First-principles data

crystal  symmetry  method  remark  energy difference ΔE with respect to the Cmcm phase [meV/atom]
ZrSi  Pm-3m, #221  WC  doubtful: it includes the strain energy of another functional's geometry  596.6
ZrSi2  P6222  MACE-MPA-0 (machine-learned potential)  -  154.2